DFT results

Formula & Symmetry & System & Method & Frequency of the lowest Γ-point optical mode (negative values denote imaginary frequencies) [cm-1] \\
\hline
SnZnS2 & Pm & - & rVV10 & 46.45 \\
GeSi$_5$ & P3m1 & +2.25% biaxial strain parallel to (0001), zero out-of-plane strain & GFN1-xTB (tight binding) & 74.87 \\